Calculated properties

Q: What does r²SCAN give for one impact of a neutral 50 eV Ar atom on β-Si3N4(0001) carrying 6.0 nm⁻² NH2 and 6.0 nm⁻² NH, NH2-to-Cl exchanged at 6.0 nm⁻² (normal incidence, aim point 0.1 Å from the highest-lying Si, line–atom distances 1.00 Å (Cl, 1.7 Å above top) and 0.10 Å (Si, 0.1 Å below top), 0 K slab) (remark: not checked against measurements; an atom too slow to escape was removed all the same; one trajectory, not a mean)?
A: The E_final − E_initial (relaxed slab + outgoing species at rest vs. untouched slab + free projectile) is 9.62 eV.

Q: What does PBEsol on r2SCAN geometries give for one impact of a neutral 25 eV Ne atom on Si(100)-2×1 fully covered by Br-Si-Si-Br dimers (perpendicular incidence, path 0.93 Å from Br lying 2.1 Å above the top and 0.70 Å from Si lying at the top itself, slab temperature 0 K) (remark: not checked against measurements; one trajectory, not a mean)?
A: The E_final − E_initial (relaxed slab + outgoing species at rest vs. untouched slab + free projectile) is 5.06 eV.

Task: estimate the r²SCAN result for one impact of a neutral 25 eV Ar atom on amorphous Al2O3 bearing F, in a rearranged configuration (incidence 0° from the normal, target 0.1 Å from the outermost atom, F, straight path 0.07 Å from F elevated 1.3 Å above the top and 0.98 Å from Al at the top, T_slab = 0 K) (remark: not checked against measurements; one trajectory, not a mean; a learned potential made the glass).
Answer: E_final − E_initial (relaxed slab + outgoing species at rest vs. untouched slab + free projectile) 1.61 eV

Task: estimate the RPBE on r2SCAN geometries result for one impact of a neutral 25 eV Ar atom on Cl:Si0.5Ge0.5(100)-2×1 with one terminal Cl on each of the two atoms of every dimer (incidence 0° from the normal, target 0.1 Å from the outermost atom, Cl, straight path 0.10 Å from Cl elevated 2.0 Å above the top and 0.75 Å from Ge at the top, T_slab = 0 K) (remark: not checked against measurements; not converged with the k-mesh; one trajectory, not a mean).
Answer: E_final − E_initial (relaxed slab + outgoing species at rest vs. untouched slab + free projectile) 6.34 eV

Task: estimate the RPBE on r2SCAN geometries result for one impact of a neutral 50 eV Ar atom on TiN(100) surface without adsorbates (incident along the normal, aimed at a point 0.1 Å from the highest Ti atom, on a line that passes 0.10 Å from Ti 0.2 Å below the top and 0.10 Å from N 2.2 Å below the top, slab at 0 K) (remark: not checked against measurements; one trajectory, not a mean).
Answer: E_final − E_initial (relaxed slab + outgoing species at rest vs. untouched slab + free projectile) 11.27 eV